Computed values

1. Ca2Pd2Sb (space group Fdd2), (130) surface: r2SCAN meta-GGA surface energy 0.80 J/m2
2. TiBe4 (space group I4/mmm), (105) surface: r2SCAN meta-GGA surface energy 2.30 J/m2
3. Al2BiAs (space group I-42d), (211) surface: r2SCAN+rVV10 surface energy 0.80 J/m2
4. Li3V6O16 (space group Pm), (001) surface: r2SCAN meta-GGA surface energy 0.52 J/m2
5. Hf2MoSi2 (space group P4/mbm), (111) surface: r2SCAN meta-GGA surface energy 2.38 J/m2
6. CuHg2AlTe4 (space group I-4), (103) surface: r2SCAN+rVV10 surface energy 0.45 J/m2
7. Tb(SeO3)F (space group P2_1/m), (100) surface: r2SCAN meta-GGA surface energy 0.52 J/m2
8. Pd5Sn (space group Cmme), (001) surface: RPBE surface energy 1.08 J/m2
9. ScMoB2 (space group Amm2), (001) surface: r2SCAN meta-GGA surface energy 2.14 J/m2
10. G-phase Sc6Ni16Ge7, (100) surface: r2SCAN meta-GGA surface energy 1.86 J/m2
11. AgCuZnGeTe4 (space group I-4), (213) surface: r2SCAN+rVV10 surface energy 0.49 J/m2
12. Rb3MnBr5 (space group I4/mcm), (101) surface: r2SCAN meta-GGA (remark: perhaps lowered by a distortion) surface energy 0.30 J/m2
13. YbAgS2 (space group I4_1/amd), (101) surface: r2SCAN+rVV10 surface energy 0.73 J/m2
14. Pt3CuAl (space group Cmcm), (010) surface: r2SCAN meta-GGA surface energy 1.68 J/m2
15. Ho2InSe (space group P4/nmm), (110) surface: r2SCAN meta-GGA surface energy 0.65 J/m2
16. LiBi (space group P4/mmm), (100) surface: r2SCAN meta-GGA surface energy 0.42 J/m2